Ba₅Zn₂(BO₃)₄F₂ (C2/c, monoclinic) by HSE06 hybrid DFT -> calculated direct band gap 5.46 eV, calculated electronic band gap Eg with SOC included 5.40 eV, mass density 4.95 g/cm3, decomposition energy ΔEd (compound minus competing phases) 7 meV/atom
AsPO₅ (P2₁2₁2₁, orthorhombic) by an optimally tuned hybrid (PBE-based, with a spin-orbit correction) -> calculated optimally tuned hybrid-functional separation between the lowest direct gap and the fundamental gap 0.02 eV
HgCd₅O₆ (C2/m, monoclinic) by HSE06 hybrid DFT -> HSE06 Fermi surface complexity factor for electrons 1, smallest principal electron effective mass (HSE06) 0.15 m_0, HSE06 electron effective mass along the heaviest direction 0.16 m_0, assured electron complexity factor (HSE06) 1, assured HSE06 electron DOS effective mass 0.15 m_0
TaW₃B₄ (Pmm2, orthorhombic), (112) slab by GGA-PBEsol -> E_surf 3.2 J/m2
Al₅As₃Se₃ (Pmm2, orthorhombic) by r2SCAN+rVV10 -> mass density 3.79 g/cm3, decomposition energy ΔEd (compound minus competing phases) 8 meV/atom, crystal binding energy relative to isolated atoms 4.05 eV atom⁻¹
K₁₆TiSi₇Se₈S₁₆ (Cm, monoclinic) by r2SCAN+rVV10 -> mass density 2.48 g/cm3, decomposition energy ΔEd (compound minus competing phases) 7 meV/atom, crystal binding energy relative to isolated atoms 3.87 eV atom⁻¹
Lu4TiN5 (Immm) by r2SCAN meta-GGA -> magnetic moment 0.0 μB per atom
Al2WO6 (P-31m) by r2SCAN meta-GGA -> elastic shear modulus 185 GPa, Young's modulus (Y) 452 GPa
Hg16Cd15PtO16Se16 (P1) by r2SCAN meta-GGA -> V/N 21 Å³ per atom
Ag₂CdSiS₄ (Pmn2₁, orthorhombic), (010) slab by band alignment in G0W0 (on r2SCAN's bands) -> ionization energy (G0W0) 6.56 eV, depth of the G0W0 conduction band minimum below the vacuum level at the most stable surface 4.16 eV
MnFeGa2 (I4/mmm), (213) surface by r2SCAN meta-GGA -> E_surf 1.5 J/m2
Ag₆ZnAl (P6̄m2, hexagonal) by r2SCAN meta-GGA -> compression modulus 107 GPa
monoclinic GaAlO₃ (C2/m, monoclinic) by r2SCAN meta-GGA -> V/N 10 Å³ per atom
NiSb2O6 (P42/mnm) by r2SCAN+U+rVV10 -> V/N 11 Å³ per atom
CuNb₄Te₂Se₆ (C2/m, monoclinic) by r2SCAN meta-GGA -> elastic shear modulus 19 GPa, Young's modulus (Y) 49 GPa
Hg₂Ge₂AsP₃ (C2, monoclinic), In interstitial defect (Inᵢ) by the study of a defect (r2SCAN, against HSE06's band edges) -> defect formation energy at mid-gap under the most favorable growth conditions 3.02 eV, interstitial formation energy at mid-gap (elemental reference) 2.28 eV